With r²SCAN, we obtain for Ba3SnO5 (P-43m) (remark: doubtful) a hole effective mass (harmonic mean over directions) of 1.157 m₀.